Simulation summary

BaPb2P2 (P63/mmc, hexagonal) by r2SCAN+rVV10 -> volume 33.1 Å³ per atom